DFT results

Within GLLB-SC, ordered Mg0.5Cd0.5Se (space group No. 8) is found to have a computed bandgap energy of 2.92 eV.

Within r²SCAN+D4, Zn2CdSe3(010) (space group No. 9) (12.3 Å film) is found to have an ionization potential of 5.91 eV.

A neutral O vacancy defect (Vac_O) (site 2 of 4) in Nb2SrKO6F (space group No. 71) (44-atom cell, from the pure elements) was studied in DFT (PBEsol) (remark: doubtful), where its energy of formation equals 5.77 eV.

Within hybrid DFT (HSE06), a neutral Rh vacancy in Rb2LiRhH6 (space group P-3m1) (60-atom cell, from the pure elements) (remark: doubtful: it includes the strain energy of another functional's geometry) is found to have an energy of formation of 10.60 eV.